At the r²SCAN+rVV10 level, orthorhombic YAl₃Si₂O₁₀ in No. 34 shows an atomic volume of 12 Å3/atom. At the HSE06 level, tetragonal AlBAs₂ in No. 115 (+0.75% isotropic strain within the (001) plane) shows an atomic volume of 18 Å3/atom. According to r²SCAN, rhombohedral scandium yttrium aluminum oxide Sc₂YAlO₆ in No. 148 has an elastic constant C33 of 243.6 GPa, an elastic constant C44 of 62.06 GPa, a Poisson's ratio (Voigt–Reuss–Hill average) of 0.271, a longitudinal sound velocity vl (polycrystalline) of 8.060 km/s, a transverse acoustic velocity vT in polycrystalline form of 4.518 km/s and a Debye temperature from elastic constants of 657.8 K. According to HSE06, tetragonal indium gallium aluminum phosphide InGaAl₂P₄ in No. 111 has a theoretical band-gap energy of 2.3 eV.